[DFT-r2SCAN] CrGeHf in Pnma: density of states at the Fermi level with spin-orbit coupling = 0.56 per eV per atom
[DFT-r2SCAN] Ca5Pd2Pt in I4/mcm: density of states at the Fermi level with spin-orbit coupling = 0.54 per eV per atom
[DFT-r2SCAN] Au2SnZn8 in C2/m: density of states at the Fermi level with spin-orbit coupling = 0.34 per eV per atom
[DFT-r2SCAN] BaSrHfNbO6 in F-43m: density of states at the Fermi level with spin-orbit coupling = 0.24 per eV per atom
[r2SCAN+rVV10] Ag2SbTe2 in Pm: density of states at the Fermi level with spin-orbit coupling = 0.25 per eV per atom
[DFT-r2SCAN] C4Hf8N3O in R-3m: density of states at the Fermi level with spin-orbit coupling = 0.19 per eV per atom, cohesive energy per atom with spin-orbit coupling (SOC) = 7.63 eV per atom
[DFT-r2SCAN] RhTa6W5 in Immm: density of states at the Fermi level with spin-orbit coupling = 0.45 per eV per atom, cohesive energy per atom with spin-orbit coupling (SOC) = 7.55 eV per atom
[DFT-r2SCAN] PtCuAgIn in F-43m: density of states at the Fermi level with spin-orbit coupling = 0.32 per eV per atom
[DFT-r2SCAN] Al4Ga3PtSr2 in P-4m2: density of states at the Fermi level with spin-orbit coupling = 0.31 per eV per atom
[DFT-r2SCAN] NbTa14Ti in Cmmm: density of states at the Fermi level with spin-orbit coupling = 1.31 per eV per atom, cohesive energy per atom with spin-orbit coupling (SOC) = 7.25 eV per atom
[r2SCAN+rVV10] Pa4SeTcTe2 in P2/m: density of states at the Fermi level with spin-orbit coupling = 1.46 per eV per atom
[DFT-r2SCAN] CaPt5As in R-3: density of states at the Fermi level with spin-orbit coupling = 0.56 per eV per atom
[DFT-r2SCAN] RuTa2Zr2 in I4/mmm: density of states at the Fermi level with spin-orbit coupling = 0.98 per eV per atom, cohesive energy per atom with spin-orbit coupling (SOC) = 6.69 eV per atom
[DFT-r2SCAN] RhTe6Ti3 in R-3: density of states at the Fermi level with spin-orbit coupling = 0.55 per eV per atom
[DFT-r2SCAN] Au2CuIn3La3 in P-62m: density of states at the Fermi level with spin-orbit coupling = 0.48 per eV per atom
[DFT-r2SCAN] Ni5Te in C2/m: density of states at the Fermi level with spin-orbit coupling = 0.94 per eV per atom